We ran transition-state theory on optB88-vdW//r²SCAN+rVV10 on the reaction [C4H9S]* + ZrCl4 → Cl* + [C4H9S]ZrCl3* at a full inhibitor layer of butanethiol (bound by BuSH → C4H9S* + ½ H2; 5.6 per nm²), less one molecule per cell, on TiN (100), bare (1.78 nm² cell, gas at 10 Pa) (remark: not checked against measurements; from a constrained structure, not a true saddle; in the adsorbed product the ligand only bridges to the surface; its electronic state is in doubt; other bonds change too; the reference layer relaxed to a lower form; with estimated vibrations) and found that its log10 of the net turnover frequency in s⁻¹ at 150 °C, neglecting competing reactions is -9.6, its log10 of the net turnover frequency in s⁻¹ at 250 °C, neglecting competing reactions is -8.0 and its log10 of the net turnover frequency in s⁻¹ at 350 °C, neglecting competing reactions is -7.0.
When the reaction HfCp(NMe2)3 → C11H22HfN3* + H* (by C-H scission; HfCp(NMe2)3 = (cyclopentadienyl)tris(dimethylamido)hafnium) at a full inhibitor layer of acetylacetone (enol) (bound by Hacac → C5H7O2* + ½ H2; 2.7 per nm²) on bare Cu(111) surface (1.48 nm² cell, gas at 10 Pa) is calculated with transition-state theory on rev-vdW-DF2//r²SCAN+rVV10 (remark: not checked against measurements; a product has no bond to the surface, and might desorb; assumes that the H is carried off; the inhibitors move aside, over an unknown barrier; with estimated vibrations), the log10 of the net turnover frequency in s⁻¹ at 150 °C, neglecting competing reactions is -11.1, the log10 of the net turnover frequency in s⁻¹ at 250 °C, neglecting competing reactions is -9.5 and the log10 of the net turnover frequency in s⁻¹ at 350 °C, neglecting competing reactions is -8.3.
We ran transition-state theory on HSE06-D3(BJ)//r²SCAN+rVV10 on the reaction N-H* + Hf(NMe2)4 → N-Hf(NMe2)3* + HNMe2 (Hf(NMe2)4 = tetrakis(dimethylamido)hafnium) at a full inhibitor layer of hexafluoroacetylacetone (enol) (bound by Hhfac + NH2* → C5HO2F6* + NH3; 1.7 per nm²) on amorphous Si3N4 with 4.3 NH2 and 4.3 NH per nm² (1.16 nm² cell, gas at 10 Pa) (remark: not checked against measurements; its edge-sharing tetrahedra may be unusually reactive; one patch of a glass that a learned potential made; the slab has a lower form; with estimated vibrations) and found that its log10 of the net turnover frequency in s⁻¹ at 150 °C, neglecting competing reactions is -26.0, its log10 of the net turnover frequency in s⁻¹ at 250 °C, neglecting competing reactions is -22.3 and its log10 of the net turnover frequency in s⁻¹ at 350 °C, neglecting competing reactions is -19.8.
When the reaction Ru(EtCp)2 → C14H17Ru* + H* (by C-H scission; Ru(EtCp)2 = bis(ethylcyclopentadienyl)ruthenium) at a full inhibitor layer of hexanethiol (bound by HexSH → C6H13S* + ½ H2; 5.7 per nm²), less one molecule per cell, on bare Ru(0001) surface (1.57 nm² cell, gas at 10 Pa) is calculated with transition-state theory on optB88-vdW//r²SCAN+rVV10 (remark: not checked against measurements; assumes that the H is carried off; with estimated vibrations), the log10 of the net turnover frequency in s⁻¹ at 150 °C, neglecting competing reactions is -11.3, the log10 of the net turnover frequency in s⁻¹ at 250 °C, neglecting competing reactions is -9.5 and the log10 of the net turnover frequency in s⁻¹ at 350 °C, neglecting competing reactions is -8.2.
When the reaction O-H* + Hf(NMe2)4 → O-Hf(NMe2)3* + HNMe2 (Hf(NMe2)4 = tetrakis(dimethylamido)hafnium) at a full inhibitor layer of (dimethylamino)trimethylsilane (bound by SiMe3(NMe2) + H* → SiC3H9* + C2H7N; 0.7 per nm²) on methylated amorphous SiO2 (a model of SiOCH), with 2.8 Si-CH3 and 1.4 OH per nm² (1.45 nm² cell, gas at 10 Pa) is calculated with transition-state theory on rev-vdW-DF2//r²SCAN+rVV10 (remark: not checked against measurements; from a constrained structure, not a true saddle; one patch of a glass that a learned potential made; the slab may have a lower form; the top may be a constrained point on the way into the layer; with estimated vibrations), the log10 of the net turnover frequency in s⁻¹ at 150 °C, neglecting competing reactions is -4.8, the log10 of the net turnover frequency in s⁻¹ at 250 °C, neglecting competing reactions is -4.9 and the log10 of the net turnover frequency in s⁻¹ at 350 °C, neglecting competing reactions is -5.0.
When the reaction O-H* + Ru(EtCp)(dmpd) → O-Ru(dmpd)* + EtCpH (Ru(EtCp)(dmpd) = (2,4-dimethylpentadienyl)(ethylcyclopentadienyl)ruthenium) on amorphous TiO2 with 4.1 OH per nm² (1.46 nm² cell, gas at 10 Pa) is calculated with transition-state theory on r²SCAN+rVV10 (remark: this method missed its lab check on sticking probabilities; one patch of a glass that a learned potential made; the product can fall back, so it assumes a further step that takes 1 s; with estimated vibrations), the log10 of the net turnover frequency in s⁻¹ at 150 °C, neglecting competing reactions is -11.0, the log10 of the net turnover frequency in s⁻¹ at 250 °C, neglecting competing reactions is -10.0, the log10 of the net turnover frequency in s⁻¹ at 350 °C, neglecting competing reactions is -8.5 and the log10 of the net turnover frequency in s⁻¹ at 450 °C, neglecting competing reactions is -7.3.
When the reaction [C2H3O2]* + Hf(NMe2)4 → NMe2* + [C2H3O2]Hf(NMe2)3 (Hf(NMe2)4 = tetrakis(dimethylamido)hafnium) at a full inhibitor layer of acetic acid (bound by AcOH + OH* → C2H3O2* + H2O; 3.4 per nm²), less one molecule per cell, on amorphous WO3 with 4.1 OH/nm² (model of the native oxide on W) (1.46 nm² cell, gas at 10 Pa) is calculated with transition-state theory on optB88-vdW//r²SCAN+rVV10 (remark: not checked against measurements; from a constrained structure, not a true saddle; may be too low, as electrons probably enter the slab's coarsely sampled conduction band; one patch of a glass that a learned potential made; with estimated vibrations), the log10 of the net turnover frequency in s⁻¹ at 150 °C, neglecting competing reactions is -6.8, the log10 of the net turnover frequency in s⁻¹ at 250 °C, neglecting competing reactions is -5.8 and the log10 of the net turnover frequency in s⁻¹ at 350 °C, neglecting competing reactions is -5.7.
When the reaction Hf(NMe2)4 → Hf(NMe2)3* + NMe2* (Hf(NMe2)4 = tetrakis(dimethylamido)hafnium) at a full inhibitor layer of butanal (bound by butanal → C4H7O* + ½ H2; 5.9 per nm²), less one molecule per cell, on bare Mo(110) (1.54 nm² cell, gas at 10 Pa) is calculated with transition-state theory on rev-vdW-DF2//r²SCAN+rVV10 (remark: not checked against measurements; from a constrained structure, not a true saddle; the final products' energy is unknown; with estimated vibrations), the log10 of the net turnover frequency in s⁻¹ at 150 °C, neglecting competing reactions is -60.2, the log10 of the net turnover frequency in s⁻¹ at 250 °C, neglecting competing reactions is -49.9 and the log10 of the net turnover frequency in s⁻¹ at 350 °C, neglecting competing reactions is -42.8.
When the reaction Si-H* + Ru(C6H6)(chd) → Si-Ru(chd)(C6H6·H)* (Ru(C6H6)(chd) = (benzene)(1,3-cyclohexadiene)ruthenium) on Si(100)-(2×1), with one H on each dimer atom (1.18 nm² cell, gas at 10 Pa) is calculated with transition-state theory on r²SCAN+rVV10 (remark: this method missed its lab check on sticking probabilities; a higher saddle may lie on the way; a lower path may exist; an unconfirmed saddle; the product can fall back, so it assumes a further step that takes 1 s), the log10 of the net turnover frequency in s⁻¹ at 150 °C, neglecting competing reactions is -10.0, the log10 of the net turnover frequency in s⁻¹ at 250 °C, neglecting competing reactions is -11.0, the log10 of the net turnover frequency in s⁻¹ at 350 °C, neglecting competing reactions is -11.6 and the log10 of the net turnover frequency in s⁻¹ at 450 °C, neglecting competing reactions is -12.1.
We ran transition-state theory on optB88-vdW//r²SCAN+rVV10 on the reaction Mo(NMe2)4 → C8H23MoN4* + H* (by C-H scission; Mo(NMe2)4 = tetrakis(dimethylamido)molybdenum) on bare TiSi2(001) in the C54 phase (1.57 nm² cell, gas at 10 Pa) (remark: r2SCAN+rVV10 missed its lab check on sticking probabilities; assumes that the H is carried off; other bonds change too; the slab has a lower form) and found that its log10 of the net turnover frequency in s⁻¹ at 150 °C, neglecting competing reactions is 4.1, its log10 of the net turnover frequency in s⁻¹ at 250 °C, neglecting competing reactions is 4.1, its log10 of the net turnover frequency in s⁻¹ at 350 °C, neglecting competing reactions is 4.1 and its log10 of the net turnover frequency in s⁻¹ at 450 °C, neglecting competing reactions is 4.1.
When the reaction O-H* + MoO2Cl2 → O-MoO2Cl* + HCl at a full inhibitor layer of tris(dimethylamino)(methyl)silane (bound by SiMe(NMe2)3 + H* → SiC5H15N2* + C2H7N; 1.8 per nm²) on a-Al2O3 slab with 7.2 surface OH per nm² (1.11 nm² cell, gas at 10 Pa) is calculated with transition-state theory on HSE06-D3(BJ)//r²SCAN+rVV10 (remark: not checked against measurements; one patch of a glass that a learned potential made; other bonds change too; the slab has a lower form; with estimated vibrations), the log10 of the net turnover frequency in s⁻¹ at 250 °C, neglecting competing reactions is 0.2, the log10 of the net turnover frequency in s⁻¹ at 400 °C, neglecting competing reactions is -0.1 and the log10 of the net turnover frequency in s⁻¹ at 550 °C, neglecting competing reactions is -0.2.
We ran transition-state theory on rev-vdW-DF2//r²SCAN+rVV10 on the reaction Hf(OtBu)4 → Hf(OtBu)3* + OtBu* (Hf(OtBu)4 = tetrakis(tert-butoxo)hafnium) at a full inhibitor layer of pyridine (bound by pyridine → C5H4N* + ½ H2; 4.7 per nm²) on bare W(110) (1.48 nm² cell, gas at 10 Pa) (remark: not checked against measurements; a structure isn't fully relaxed; from a constrained structure, not a true saddle; the final products' energy is unknown; the inhibitors move aside, over an unknown barrier; with estimated vibrations) and found that its log10 of the net turnover frequency in s⁻¹ at 150 °C, neglecting competing reactions is -61.8, its log10 of the net turnover frequency in s⁻¹ at 250 °C, neglecting competing reactions is -51.4 and its log10 of the net turnover frequency in s⁻¹ at 350 °C, neglecting competing reactions is -44.3.
When the reaction Ru(EtCp)2 → C14H17Ru* + H* (by C-H scission; Ru(EtCp)2 = bis(ethylcyclopentadienyl)ruthenium) at a full inhibitor layer of acetylacetone (enol) (bound by Hacac → C5H7O2* + ½ H2; 2.7 per nm²) on bare Co(0001) (1.47 nm² cell, gas at 10 Pa) is calculated with transition-state theory on rev-vdW-DF2//r²SCAN+rVV10 (remark: not checked against measurements; assumes that the H is carried off; the inhibitors move aside, over an unknown barrier; with estimated vibrations), the log10 of the net turnover frequency in s⁻¹ at 150 °C, neglecting competing reactions is -24.1, the log10 of the net turnover frequency in s⁻¹ at 250 °C, neglecting competing reactions is -19.8 and the log10 of the net turnover frequency in s⁻¹ at 350 °C, neglecting competing reactions is -16.8.
We ran transition-state theory on r²SCAN+rVV10 on the reaction Ge2H6 → GeH3* + GeH3* on H-terminated Ge(100)-(2×1), one H per surface dimer atom (1.28 nm² cell, gas at 10 Pa) (remark: this method missed its lab check on sticking probabilities; with estimated vibrations) and found that its log10 of the net turnover frequency in s⁻¹ at 150 °C, neglecting competing reactions is -25.5, its log10 of the net turnover frequency in s⁻¹ at 250 °C, neglecting competing reactions is -20.5, its log10 of the net turnover frequency in s⁻¹ at 350 °C, neglecting competing reactions is -17.1 and its log10 of the net turnover frequency in s⁻¹ at 450 °C, neglecting competing reactions is -14.6.
We ran transition-state theory on optB88-vdW//r²SCAN+rVV10 on the reaction O-H* + Hf(NMe2)4 → O-Hf(NMe2)3* + HNMe2 (Hf(NMe2)4 = tetrakis(dimethylamido)hafnium) at a full inhibitor layer of trimethoxy(phenyl)silane (bound by SiPh(OMe)3 + H* → SiC8H11O2* + CH4O; 2.5 per nm²) on a-HfO2 slab with 6.7 surface OH per nm² (1.19 nm² cell, gas at 10 Pa) (remark: not checked against measurements; from a constrained structure, not a true saddle; one patch of a glass that a learned potential made; the final products' energy is unknown; with estimated vibrations) and found that its log10 of the net turnover frequency in s⁻¹ at 150 °C, neglecting competing reactions is -46.8, its log10 of the net turnover frequency in s⁻¹ at 250 °C, neglecting competing reactions is -38.9 and its log10 of the net turnover frequency in s⁻¹ at 350 °C, neglecting competing reactions is -33.5.
We ran transition-state theory on r²SCAN+rVV10 on the reaction Ru(dmbd)(CO)3 → Ru(dmbd)(CO)2* + CO (Ru(dmbd)(CO)3 = tricarbonyl(2,3-dimethylbutadiene)ruthenium) on native oxide of molybdenum, modeled as amorphous MoO3 with 4.1 OH per nm² (1.46 nm² cell, gas at 10 Pa) (remark: this method missed its lab check on sticking probabilities; an approximate top, which may be no true saddle; an electron probably moves on adsorption; its electronic state is in doubt; one patch of a glass that a learned potential made) and found that its log10 of the net turnover frequency in s⁻¹ at 150 °C, neglecting competing reactions is -2.5, its log10 of the net turnover frequency in s⁻¹ at 250 °C, neglecting competing reactions is -2.3, its log10 of the net turnover frequency in s⁻¹ at 350 °C, neglecting competing reactions is -2.1 and its log10 of the net turnover frequency in s⁻¹ at 450 °C, neglecting competing reactions is -2.0.
We ran transition-state theory on optB88-vdW//r²SCAN+rVV10 on the reaction O-H* + HfCl4 → O-HfCl3* + HCl at a full inhibitor layer of butanethiol (bound by BuSH + OH* → C4H9S* + H2O; 3.0 per nm²) on hydroxylated m-ZrO2(-111) slab carrying 4.5 bridging OH per nm² (1.33 nm² cell, gas at 10 Pa) (remark: not checked against measurements; from a constrained structure, not a true saddle; the products lie above the transition state; with estimated vibrations) and found that its log10 of the net turnover frequency in s⁻¹ at 150 °C, neglecting competing reactions is -0.6, its log10 of the net turnover frequency in s⁻¹ at 250 °C, neglecting competing reactions is 2.0 and its log10 of the net turnover frequency in s⁻¹ at 350 °C, neglecting competing reactions is 3.6.
When the reaction GeH4 → GeH3* + H* (opening one of the surface's Si-Ge bonds) on 2×1 reconstruction of the Si0.5Ge0.5 (100) surface terminated with one hydrogen per dimerized atom (1.22 nm² cell, gas at 10 Pa) is calculated with transition-state theory on r²SCAN+rVV10 (remark: this method missed its lab check on sticking probabilities; one random arrangement of the alloy; with estimated vibrations), the log10 of the net turnover frequency in s⁻¹ at 150 °C, neglecting competing reactions is -20.5, the log10 of the net turnover frequency in s⁻¹ at 250 °C, neglecting competing reactions is -16.1, the log10 of the net turnover frequency in s⁻¹ at 350 °C, neglecting competing reactions is -13.1 and the log10 of the net turnover frequency in s⁻¹ at 450 °C, neglecting competing reactions is -10.9.
We ran transition-state theory on r²SCAN+rVV10 on the reaction [C5H7O2]* + HfCl4 → Cl* + [C5H7O2]HfCl3* at a full inhibitor layer of acetylacetone (enol) (bound by Hacac + OH* → C5H7O2* + H2O; 3.1 per nm²), less one molecule per cell, on a-Ta2O5 slab with 4.7 surface OH per nm² (1.27 nm² cell, gas at 10 Pa) (remark: not checked against measurements; a higher saddle may lie on the way; from a constrained structure, not a true saddle; one patch of a glass that a learned potential made; the product can fall back, so it assumes a further step that takes 1 s; the slab has a lower form; with estimated vibrations) and found that its log10 of the net turnover frequency in s⁻¹ at 150 °C, neglecting competing reactions is -19.4, its log10 of the net turnover frequency in s⁻¹ at 250 °C, neglecting competing reactions is -15.7 and its log10 of the net turnover frequency in s⁻¹ at 350 °C, neglecting competing reactions is -13.2.